Calculated properties

[r2SCAN+rVV10] HF-treated TiO2 anatase (001) (bare before treatment, 5.5 HF/nm² adsorbed), surface unit cell of 1.28 nm² (remark: a rebuilt layer, which a real surface needn't reach; the starting surface has a lower form): E_HOMO of the slab's top half (vs. vacuum level) = -7.38 eV, CBM of the slab's upper half vs. vacuum = -4.70 eV
[LC-ωPBE-D3(BJ)/SMD//B3LYP-D4 with no outer waters] the aqueous conversion of [Y(C2H5O7P2)(H2O)6] (square antiprismatic, singlet, ligand bound by 2 phosphoryl O, protonated at alcohol O and phosphoryl O) to [Y(C2H5O7P2)(H2O)4] (capped trigonal prismatic, singlet, ligand bound by 3 phosphoryl O, protonated at alcohol O and phosphoryl O), balanced by liquid water; ligand, in any protonation state: 1-hydroxyethane-1,1-diphosphonate (remark: not checked against measurements): change in standard Gibbs free energy at 25 °C = -1.0 kJ/mol
[r2SCAN + harmonic transition-state theory] RuSi in Pm-3m, migration of the He interstitial (remark: not checked against measurements; the barrier differs much at the rougher settings that chose the path; most of the impurity would be trapped at vacancies, so a measured diffusivity would be lower): log10 of the diffusion coefficient in m²/s at 100 °C = -14.4, log10 of the diffusion coefficient in m²/s at 400 °C = -10.9, log10 of the diffusion coefficient in m²/s at 800 °C = -9.2, Arrhenius activation energy E_a of diffusion at 400 °C = 0.60 eV, log10 of the diffusion pre-exponential factor D_0 (m²/s) at 400 °C = -6.4
[DD-PBE0 on HSE06 geometries] diamond cubic Si, F(i)–Te(Si) center, charge 0, spin 1/2, about C3v symmetry, nucleus: Si with 1 F at 1.72 Å, 3 Si at 2.36 Å and 1 Te at 2.90 Å, 4.5 Å from the atom with the most spin (remark: the cell is far too small for this state; sensitive to the k-mesh; rough, as it's sensitive to the k-mesh; the isotropic part lacks core polarization): isotropic part of the ²⁹Si hyperfine tensor = -32.0 MHz, anisotropic ²⁹Si hyperfine constant b (A∥ = a + 2b) = 0.04 MHz
[ωB97M-V//ωB97X-D3(BJ)] gas-phase dissociative ionization e⁻ + SnH3(hmds) → SnH2(hmds) + H⁺ + 2 e⁻, hmds: bis(trimethylsilyl)amido (remark: not checked against measurements): 0 K thermochemical threshold energy = 16.58 eV
[r2SCAN] a-In–Ga–Zn–O with cation ratio In:Ga:Zn = 1:3:6, O atom (bonded to 1 Ga and 3 Zn; 3.49 Å from the defect) at interstitial H (charge -1; as a hydroxyl; nearest metals Zn at 2.5 Å, Ga at 2.5 Å, Zn at 2.5 Å, Ga at 2.7 Å and Zn at 3.0 Å) (remark: such values missed their lab check; a learned potential made the glass; metals trap two of the electrons, and in HSE06 such forms are almost never as stable as charge +1; includes a lasting rearrangement of the glass): nuclear quadrupole coupling constant C_Q of ¹⁷O = 3.50 MHz, electric field gradient asymmetry parameter = 0.65
[r2SCAN+rVV10] Ta3N5 in non-crystalline form, reaction Ta-N + H2S → Ta-SH + H-N of one molecule with one Ta-N bond, at one 2.01 Å bond picked for a low transition state and as typical, with the attacked Ta bonded to 5 N, and the leaving N to 3 Ta at angles of 101° and 141° to the bond, before the molecule comes (remark: a learned potential made the glass): q_Bader(attacked Ta) = 2.44 e, Bader charge of the leaving nitrogen = -1.58 e
[HISS] O_i point defect near the interface of a-Al2O3 on a-InGaZn4O7, site in a-InGaZn4O7 at 6.4 Å from interface no. 2, coordinated by 3 In in the 0 state and by 3 In in the -2 state (remark: one site in one model; includes a wider rearrangement of the stack; the defect moves or rebonds away from this site; not converged with the cell's size; its depth differs with its charge; the same calculation in HSE06 missed its lab check): U_eff (q = -1) = -1.00 eV
[BEEF-vdW on rescaled rev-vdW-DF2 geometries] interstitial N in the subsurface of ferromagnetic Ni(111), most stable subsurface site within 2.15 Å of the surface, 2.1 N per nm² (remark: the same calculation in rev-vdW-DF2 missed its lab check on pure metals): E_abs = E(host + N) − E(host) − [E(NH3, gas) − 3/2 E(H2, gas)] = 1.51 eV, E − E(N on surface) = 0.67 eV
[HSE06//r2SCAN+rVV10] initially unpassivated, dimerized diamond (100) in the symmetric (2×1) structure, after adsorbing 4.0 chlorine atoms per nm², surface unit cell of 1.01 nm² (remark: r2SCAN+rVV10 missed its lab check on level shifts; r2SCAN+rVV10's magnetism here may be an artefact): E_HOMO of the slab's top half (vs. vacuum level) = -6.43 eV, CBM of the slab's upper half vs. vacuum = -3.79 eV
[transition-state theory with Eckart tunneling on PBE0-D3(BJ)//ωB97X-D3(BJ)] RhCl3 + Cl2 → RhCl5 (gas phase, oxidative addition) (remark: the same calculation in ωB97M-V missed its lab check on rates; a ground state's spin is unsure; part of the path wasn't followed, so the barrier may be higher; needs a change of spin, so may be far slower; another path, which needs no crossing of spins, may set the rate; may be far slower at low pressure): log10(k_∞/cm³ molecule⁻¹ s⁻¹) at 100 °C on the triplet surface = -14.5, log10(k_∞/cm³ molecule⁻¹ s⁻¹) at 200 °C on the triplet surface = -14.2, log10(k_∞/cm³ molecule⁻¹ s⁻¹) at 300 °C on the triplet surface = -14.0, log10(k_∞/cm³ molecule⁻¹ s⁻¹) at 400 °C on the triplet surface = -13.8
[CCSD(T)//ωB97X-D3(BJ)] gas-phase dissociative electron attachment e⁻ + Rh(NMe2)2 → Rh(NMe2)⁻ + NMe2 (remark: not checked against measurements): 0 K thermochemical threshold energy = 2.16 eV
[PBEsol] perovskite SrZrO3 with 2 Y for Sr and 1 Sr vacancy in 8 formula units, lowest arrangement found, stress-free, space group Pm, pseudocubic axes a ≤ b ≤ c (remark: the same calculation in r2SCAN+rVV10 missed its lab check; the cell is polar, so this may be a frozen ferroelectric's response): ω_soft (E ∥ a) = 82 1/cm, frequency of the b-polarised soft phonon = 224 1/cm, frequency of the soft mode polarized along c = 235 1/cm, relative contribution of the soft mode to the lattice dielectric constant along a = 0.25, ratio of the soft-mode dielectric strength to the ionic permittivity along b = 0.32, relative weight of the soft mode in the phonon part of the permittivity (E ∥ c) = 0.15
[rev-vdW-DF2] bare Ta(110), ordered monolayer of the carboxylic acid C13H26O2 (R-COOH → RCOO* + ½ H2, R = dodecyl), 5.21 molecules per nm², 2 per cell (remark: this kind of calculation missed its lab check; such changes were mostly too negative; a carboxylate has bent over, and binds through its carbon too): work function shift relative to the uncoated surface = -1.31 eV
[PBEsol on HSE06 geometries] α-Al2O3 in R-3c, S on O's site, charge +1, spin 1/2, about C2 symmetry, nucleus: Al with 5 O at 1.77 to 2.06 Å and 1 S at 2.13 Å, 2.13 Å from the atom with the most spin, mean of 2 alike (remark: this charge is never the stable one; the isotropic part lacks core polarization): ²⁷Al Fermi contact coupling A_iso = -11.2 MHz, b(²⁷Al) = (A_∥ − A_iso)/2 = 0.26 MHz
[r2SCAN] V_O with added Cl near the a-HfO2/a-SiO2 interface, 5.5 Å from interface 1 on the amorphous HfO2 side (remark: one site in one model; shallow levels aren't counted; includes a wider rearrangement of the stack; its depth differs with its charge): thermodynamically stable charge state with E_F at the valence band maximum of amorphous HfO2 = 1 e, equilibrium defect charge in the n-type limit, E_F = E_C of amorphous HfO2 = -1 e